Relaxed structures from a DFT study of interstitial Co in SiGe (F-43m); an ordered alloy

They can include metastable forms, forms that only their symmetry keeps from distorting, and reference structures, such as a clean host or a free molecule. Many lattices were held, and may come from another functional. Learned potentials proposed many of the starting structures, and made any amorphous part.

A supercell with the defect (1 Co, 108 Ge and 108 Si atoms, net moment 3 μB), relaxed in HSE06:
217
Lattice="-0.0001 0 -16.6403 16.6402 0 0.0001 0 -16.6402 0" pbc="T T T"
Ge 16.637 -16.635 -16.635
Ge 5.547 -11.097 -16.636
Ge 2.773 -8.32 -16.638
Ge 8.324 -8.321 -16.636
Ge 5.547 -5.546 -16.637
Ge 16.638 -5.546 -16.637
Ge 2.772 -2.771 -16.638
Ge 13.861 -2.771 -16.635
Si 1.387 -15.252 -15.252
Si 6.933 -15.254 -15.253
Si 12.48 -15.254 -15.254
Si 4.159 -12.482 -15.252
Si 9.706 -12.48 -15.253
Si 15.254 -12.481 -15.253
Si 1.386 -9.708 -15.253
Si 6.933 -9.707 -15.253
Si 12.48 -9.707 -15.253
Si 4.159 -6.932 -15.254
Si 9.709 -6.933 -15.252
Si 15.251 -6.933 -15.253
Si 1.387 -4.161 -15.255
Si 6.935 -4.159 -15.253
Si 12.478 -4.16 -15.252
Si 4.16 -1.385 -15.254
Si 9.707 -1.387 -15.253
Si 15.253 -1.386 -15.253
Ge 0.002 -13.867 -13.867
Ge 5.546 -13.867 -13.867
Ge 11.093 -13.867 -13.866
Ge 2.773 -11.094 -13.866
Ge 8.32 -11.093 -13.866
Ge 13.867 -11.094 -13.868
Ge -0.001 -8.319 -13.866
Ge 5.546 -8.32 -13.866
Ge 11.094 -8.319 -13.867
Ge 2.773 -5.546 -13.866
Ge 8.322 -5.547 -13.867
Ge 13.865 -5.546 -13.867
Ge 0 -2.774 -13.867
Ge 5.546 -2.773 -13.867
Ge 11.094 -2.775 -13.866
Ge 2.773 0.001 -13.867
Ge 8.32 0 -13.867
Ge 13.866 0 -13.866
Si 4.159 -15.252 -12.482
Si 9.706 -15.254 -12.48
Si 15.254 -15.253 -12.481
Si 1.387 -12.482 -12.481
Si 6.933 -12.48 -12.48
Si 12.481 -12.48 -12.48
Si 4.16 -9.708 -12.48
Si 9.707 -9.707 -12.481
Si 15.253 -9.707 -12.481
Si 1.387 -6.932 -12.479
Si 6.935 -6.934 -12.48
Si 12.479 -6.933 -12.482
Si 4.159 -4.161 -12.479
Si 9.708 -4.16 -12.482
Si 15.252 -4.16 -12.48
Si 1.386 -1.385 -12.48
Si 6.933 -1.386 -12.481
Si 12.479 -1.387 -12.48
Ge 5.547 -16.636 -11.097
Ge 2.773 -13.867 -11.095
Ge 8.32 -13.866 -11.093
Ge 13.867 -13.868 -11.094
Ge 5.546 -11.095 -11.094
Ge 11.093 -11.094 -11.094
Ge 16.638 -11.098 -11.099
Ge 2.772 -8.322 -11.096
Ge 8.322 -8.319 -11.095
Ge 13.863 -8.321 -11.097
Ge 5.549 -5.545 -11.097
Ge 11.093 -5.546 -11.095
Ge 16.638 -5.547 -11.095
Ge 2.774 -2.772 -11.096
Ge 8.325 -2.771 -11.099
Ge 13.865 -2.774 -11.095
Ge 0.001 0.001 -11.095
Ge 11.094 0 -11.093
Si 1.386 -15.254 -9.708
Si 6.933 -15.253 -9.707
Si 12.48 -15.253 -9.707
Si 4.16 -12.48 -9.708
Si 9.708 -12.481 -9.707
Si 15.253 -12.481 -9.707
Si 1.389 -9.719 -9.719
Si 6.937 -9.71 -9.71
Si 12.479 -9.707 -9.707
Si 4.168 -6.941 -9.717
Si 9.707 -6.934 -9.709
Si 15.243 -6.931 -9.717
Si 1.379 -4.152 -9.716
Si 6.946 -4.163 -9.72
Si 12.48 -4.159 -9.708
Si 4.158 -1.377 -9.717
Si 9.707 -1.387 -9.707
Si 15.25 -1.383 -9.711
Ge 2.773 -5.547 -8.35
Ge 2.774 -16.638 -8.322
Ge 8.325 -16.635 -8.323
Ge 0.001 -13.867 -8.319
Ge 5.546 -13.867 -8.32
Ge 11.094 -13.867 -8.319
Ge 2.772 -11.096 -8.322
Ge 8.322 -11.095 -8.32
Ge 13.861 -11.098 -8.322
Ge 5.55 -8.323 -8.325
Ge 11.094 -8.319 -8.32
Ge 16.612 -8.35 -8.347
Ge 8.323 -5.546 -8.323
Ge 13.865 -5.547 -8.322
Ge 11.093 -2.774 -8.319
Ge 16.637 -2.769 -8.325
Ge 5.578 -2.746 -8.349
Ge 13.866 0.001 -8.319
Si 1.36 -6.959 -6.96
Si 4.186 -4.133 -6.962
Si 4.159 -15.255 -6.933
Si 9.709 -15.252 -6.934
Si 15.252 -15.254 -6.934
Si 1.387 -12.479 -6.933
Si 6.935 -12.481 -6.935
Si 12.479 -12.482 -6.933
Si 4.168 -9.715 -6.943
Si 9.707 -9.708 -6.934
Si 15.241 -9.719 -6.931
Si 6.942 -6.941 -6.944
Si 12.481 -6.932 -6.933
Si 9.705 -4.161 -6.932
Si 15.246 -4.151 -6.943
Si 1.378 -1.379 -6.942
Si 6.946 -1.374 -6.931
Si 12.481 -1.385 -6.934
Ge 5.548 -16.637 -5.548
Ge 16.638 -16.638 -5.546
Ge 2.773 -13.868 -5.547
Ge 8.322 -13.867 -5.547
Ge 13.866 -13.867 -5.547
Ge 5.548 -11.096 -5.548
Ge 11.094 -11.094 -5.547
Ge 16.638 -11.096 -5.547
Ge 2.773 -8.35 -5.548
Ge 8.323 -8.321 -5.547
Ge 13.864 -8.322 -5.548
Co 2.777 -5.55 -5.548
Ge 5.577 -5.545 -5.548
Ge 11.094 -5.546 -5.547
Ge 16.611 -5.546 -5.547
Ge 8.323 -2.771 -5.548
Ge 13.865 -2.772 -5.547
Ge 2.775 -2.743 -5.548
Ge 11.094 0.001 -5.548
Si 1.387 -15.255 -4.161
Si 6.935 -15.254 -4.16
Si 12.479 -15.252 -4.161
Si 4.159 -12.479 -4.162
Si 9.708 -12.482 -4.161
Si 15.252 -12.48 -4.16
Si 1.377 -9.715 -4.153
Si 6.944 -9.717 -4.165
Si 12.48 -9.708 -4.159
Si 9.706 -6.933 -4.161
Si 15.244 -6.941 -4.153
Si 6.942 -4.151 -4.153
Si 12.482 -4.16 -4.161
Si 4.168 -1.377 -4.153
Si 9.707 -1.385 -4.16
Si 15.243 -1.377 -4.162
Si 4.186 -6.958 -4.136
Si 1.362 -4.134 -4.135
Ge 2.772 -16.638 -2.772
Ge 13.863 -16.636 -2.773
Ge 0 -13.867 -2.774
Ge 5.546 -13.868 -2.775
Ge 11.094 -13.867 -2.774
Ge 2.773 -11.096 -2.773
Ge 8.324 -11.098 -2.773
Ge 13.866 -11.095 -2.774
Ge 11.094 -8.32 -2.773
Ge 16.636 -8.323 -2.77
Ge 8.323 -5.546 -2.773
Ge 13.864 -5.545 -2.772
Ge 5.55 -2.769 -2.771
Ge 11.095 -2.773 -2.775
Ge 8.322 0 -2.775
Ge 5.575 -8.347 -2.746
Ge 2.773 -5.546 -2.744
Ge 16.613 -2.746 -2.743
Si 4.161 -15.254 -1.385
Si 9.707 -15.254 -1.386
Si 15.253 -15.253 -1.386
Si 1.386 -12.48 -1.386
Si 6.933 -12.481 -1.387
Si 12.48 -12.48 -1.386
Si 4.156 -9.717 -1.376
Si 9.707 -9.707 -1.386
Si 15.251 -9.71 -1.384
Si 1.377 -6.94 -1.379
Si 6.944 -6.929 -1.376
Si 12.481 -6.934 -1.385
Si 4.168 -4.15 -1.379
Si 9.708 -4.159 -1.385
Si 15.241 -4.163 -1.374
Si 1.389 -1.374 -1.374
Si 6.937 -1.384 -1.384
Si 12.48 -1.386 -1.387
Ge 2.774 -13.867 0
Ge 8.32 -13.868 0
Ge 13.867 -13.866 0.001
Ge 0.001 -11.095 0.001
Ge 11.094 -11.093 0
Ge 13.867 -8.319 0.001
Ge 11.094 -5.547 0.001
Ge 8.322 -2.774 0.001
Ge 5.546 0 0.001
Ge 11.093 0 0

A supercell with the defect (1 Co, 108 Ge and 108 Si atoms, net moment 1 μB), relaxed in HSE06:
217
Lattice="-0.0001 0 -16.6403 16.6402 0 0.0001 0 -16.6402 0" pbc="T T T"
Ge 5.546 -11.096 -16.638
Ge 8.323 -8.321 -16.637
Ge 13.865 -8.32 -16.638
Ge 11.092 -5.546 -16.638
Si 1.387 -15.255 -15.253
Si 6.933 -15.253 -15.254
Si 12.48 -15.254 -15.254
Si 4.16 -12.481 -15.253
Si 9.707 -12.48 -15.253
Si 15.253 -12.481 -15.253
Si 1.386 -9.705 -15.254
Si 6.933 -9.707 -15.253
Si 12.48 -9.707 -15.252
Si 4.158 -6.933 -15.256
Si 9.708 -6.933 -15.25
Si 15.255 -6.933 -15.254
Si 1.387 -4.161 -15.256
Si 6.932 -4.16 -15.253
Si 12.483 -4.16 -15.255
Si 4.16 -1.387 -15.254
Si 9.707 -1.387 -15.254
Si 15.254 -1.387 -15.254
Ge 0.001 -13.867 -13.867
Ge 5.547 -13.867 -13.867
Ge 11.094 -13.867 -13.867
Ge 2.773 -11.092 -13.868
Ge 8.32 -11.093 -13.866
Ge 13.868 -11.093 -13.866
Ge 0.001 -8.319 -13.865
Ge 5.545 -8.32 -13.869
Ge 11.095 -8.32 -13.865
Ge 2.773 -5.547 -13.867
Ge 8.318 -5.547 -13.867
Ge 13.869 -5.547 -13.867
Ge 0.001 -2.775 -13.869
Ge 5.545 -2.774 -13.865
Ge 11.096 -2.773 -13.869
Ge 2.773 -0.001 -13.866
Ge 8.32 0 -13.868
Ge 13.867 0 -13.868
Si 4.16 -15.253 -12.481
Si 9.707 -15.253 -12.48
Si 15.253 -15.253 -12.481
Si 1.387 -12.479 -12.48
Si 6.933 -12.48 -12.48
Si 12.48 -12.48 -12.48
Si 4.16 -9.706 -12.48
Si 9.707 -9.707 -12.48
Si 15.254 -9.706 -12.48
Si 1.387 -6.932 -12.479
Si 6.932 -6.934 -12.481
Si 12.483 -6.933 -12.479
Si 4.159 -4.161 -12.478
Si 9.708 -4.16 -12.484
Si 15.255 -4.16 -12.48
Si 1.387 -1.388 -12.48
Si 6.933 -1.386 -12.481
Si 12.48 -1.386 -12.482
Ge 5.546 -16.638 -11.096
Ge 2.773 -13.866 -11.094
Ge 8.32 -13.866 -11.094
Ge 13.867 -13.866 -11.094
Ge 0.002 -11.092 -11.093
Ge 5.546 -11.094 -11.094
Ge 11.094 -11.093 -11.093
Ge 2.775 -8.318 -11.091
Ge 8.319 -8.32 -11.094
Ge 13.869 -8.319 -11.091
Ge 0.001 -5.545 -11.092
Ge 5.545 -5.548 -11.092
Ge 11.092 -5.547 -11.096
Ge 2.771 -2.775 -11.09
Ge 8.323 -2.773 -11.097
Ge 13.865 -2.774 -11.096
Ge 0 0.001 -11.095
Ge 11.094 0.001 -11.094
Si 1.386 -15.253 -9.707
Si 6.933 -15.253 -9.707
Si 12.48 -15.252 -9.707
Si 4.16 -12.48 -9.706
Si 9.707 -12.48 -9.707
Si 15.254 -12.479 -9.707
Si 1.39 -9.706 -9.705
Si 6.934 -9.709 -9.708
Si 12.482 -9.706 -9.707
Si 4.165 -6.938 -9.701
Si 9.707 -6.934 -9.708
Si 15.256 -6.931 -9.704
Si 1.378 -4.153 -9.698
Si 6.941 -4.164 -9.712
Si 12.477 -4.16 -9.709
Si 4.158 -1.383 -9.71
Si 9.707 -1.386 -9.708
Si 15.249 -1.384 -9.71
Ge 8.323 -16.637 -8.321
Ge 13.864 -16.638 -8.32
Ge 0 -13.865 -8.321
Ge 5.546 -13.869 -8.32
Ge 11.095 -13.865 -8.32
Ge 2.775 -11.092 -8.318
Ge 8.32 -11.095 -8.319
Ge 13.869 -11.091 -8.32
Ge 0.009 -8.316 -8.315
Ge 5.55 -8.323 -8.319
Ge 11.094 -8.321 -8.322
Ge 2.78 -5.538 -8.332
Ge 8.322 -5.549 -8.319
Ge 13.862 -5.546 -8.323
Ge 5.569 -2.757 -8.336
Ge 11.091 -2.773 -8.321
Ge 16.627 -2.769 -8.319
Ge 2.771 -0.001 -8.319
Si 4.159 -15.254 -6.933
Si 9.708 -15.25 -6.934
Si 15.252 -15.251 -6.934
Si 1.386 -12.48 -6.933
Si 6.932 -12.481 -6.934
Si 12.482 -12.478 -6.934
Si 4.163 -9.704 -6.934
Si 9.708 -9.708 -6.934
Si 15.255 -9.705 -6.931
Si 1.383 -6.92 -6.914
Si 6.933 -6.938 -6.936
Si 12.478 -6.934 -6.934
Si 9.706 -4.16 -6.933
Si 15.239 -4.152 -6.938
Si 4.188 -4.135 -6.948
Si 1.374 -1.385 -6.938
Si 6.941 -1.38 -6.929
Si 12.476 -1.384 -6.934
Ge 2.774 -2.753 -5.558
Ge 11.092 -16.638 -5.547
Ge 16.637 -16.637 -5.548
Ge 2.773 -13.867 -5.547
Ge 8.318 -13.867 -5.547
Ge 13.865 -13.867 -5.547
Ge 5.546 -11.095 -5.547
Ge 11.091 -11.096 -5.547
Ge 16.636 -11.098 -5.546
Ge 2.774 -8.34 -5.534
Ge 8.323 -8.321 -5.549
Ge 13.858 -8.326 -5.547
Co 2.917 -5.542 -5.536
Ge 5.571 -5.547 -5.545
Ge 11.092 -5.547 -5.547
Ge 16.603 -5.547 -5.546
Ge 8.323 -2.772 -5.545
Ge 13.859 -2.768 -5.546
Ge 5.546 0.001 -5.546
Si 1.386 -15.254 -4.16
Si 6.932 -15.253 -4.16
Si 12.481 -15.255 -4.16
Si 4.159 -12.479 -4.16
Si 9.707 -12.483 -4.16
Si 15.251 -12.483 -4.159
Si 1.373 -9.709 -4.155
Si 6.94 -9.712 -4.164
Si 12.475 -9.71 -4.16
Si 9.706 -6.933 -4.16
Si 15.238 -6.942 -4.156
Si 1.381 -4.173 -4.177
Si 6.934 -4.155 -4.158
Si 12.478 -4.16 -4.159
Si 4.163 -1.389 -4.159
Si 9.708 -1.385 -4.159
Si 15.255 -1.388 -4.162
Si 4.188 -6.959 -4.144
Ge 0 -13.869 -2.773
Ge 5.546 -13.865 -2.773
Ge 11.095 -13.869 -2.773
Ge 2.771 -11.093 -2.775
Ge 8.323 -11.097 -2.772
Ge 13.865 -11.096 -2.773
Ge 5.568 -8.336 -2.758
Ge 11.091 -8.32 -2.773
Ge 16.626 -8.325 -2.774
Ge 2.78 -5.556 -2.758
Ge 8.322 -5.544 -2.775
Ge 13.862 -5.547 -2.771
Ge 0.009 -2.776 -2.778
Ge 5.55 -2.77 -2.774
Ge 11.094 -2.772 -2.771
Ge 2.775 -0.001 -2.776
Ge 8.32 0.001 -2.774
Ge 13.869 -0.002 -2.773
Si 4.16 -15.253 -1.388
Si 9.707 -15.254 -1.386
Si 15.254 -15.255 -1.386
Si 1.386 -12.481 -1.386
Si 6.933 -12.481 -1.386
Si 12.479 -12.482 -1.386
Si 4.158 -9.711 -1.384
Si 9.707 -9.707 -1.386
Si 15.249 -9.71 -1.384
Si 1.377 -6.941 -1.396
Si 6.941 -6.929 -1.382
Si 12.477 -6.933 -1.384
Si 4.165 -4.156 -1.392
Si 9.708 -4.16 -1.386
Si 15.256 -4.162 -1.391
Si 1.39 -1.387 -1.388
Si 6.935 -1.385 -1.385
Si 12.482 -1.387 -1.386
Ge 2.773 -13.868 0
Ge 8.321 -13.867 0
Ge 13.867 -13.868 0
Ge 0 -11.094 0.001
Ge 11.094 -11.094 0.001
Ge 2.771 -8.318 -0.003
Ge 0.001 -5.548 -0.003
Ge 5.545 -5.545 -0.002
Ge 2.775 -2.775 -0.002
Ge 8.32 -2.774 0.001
Ge 13.87 -2.774 -0.002
Ge 0.002 -0.002 -0.001
Ge 5.546 0.001 0.001
Ge 11.094 -0.001 0
